DFT results

Task: estimate the DD-PBE0 on HSE06 geometries result for the point defect Os_Si in β-Si3N4 (charge +1, spin 1/2, about Cs symmetry, nucleus: Si with 4 N at 1.73 Å, 5.36 Å from the atom with the most spin, mean of 2 alike) (remark: the isotropic part lacks core polarization).
Answer: isotropic ²⁹Si hyperfine coupling a -2.49 MHz and axial ²⁹Si hyperfine coupling b (A∥ = a + 2b) -0.35 MHz